Compound	Space group	Functional	E<sub>f</sub> [eV atom⁻¹]	observed
B2 LuPd	-	PBE	-0.9	-
Sr3WO6	R-3	r2SCAN	-3.0	-
Li<sub>2</sub>BaZnAs<sub>2</sub>	P2<sub>1</sub>/c	r²SCAN+rVV10	-1.0	-
ZrCuGa	P63/mmc	r2SCAN	-0.5	-
LiAlH4	P21/c	r2SCAN	-0.2	LiAlH4 (monoclinic, P21/c): formation enthalpy -117 kJ/mol (298.15 K)
Ta<sub>2</sub>VC<sub>2</sub>	R-3m	r2SCAN	-0.6	-
Ti<sub>6</sub>OsGe	Pm-3	r2SCAN	-0.4	-
Sr2NbN3	Cmc21	r2SCAN	-1.3	-